compound  case  method  remark  result
amorphous In-Ga mixed oxide with a molar In-to-Ga ratio of 3:1  mean spectrum of 64 random O atoms, defect-free, 1 eV broadening, energy axis calibrated against the measured ZnO peak  r2SCAN with a full core hole  not checked against measurements; a learned potential made the glass  peak cross-section of the O K-edge absorption (1st of 2 peaks) 0.98 Mb; peak cross-section of the O K-edge absorption (2nd of 2 peaks) 0.70 Mb
clean Si(001)-2×1 with rebonded SB steps  reaction NH3(g) → NH2* + H* (dissociative adsorption) at the two atoms of the upper terrace's last dimer (bare Si and bare Si), 4.73 nm² cell  RPBE//r2SCAN+rVV10  not checked against measurements; the steps were kept buckled, though a level form with spins is lower in some methods  adsorption energy before reaction (negative if bound) -1.08 eV; reaction energy (from the separated reactants to the product) -1.66 eV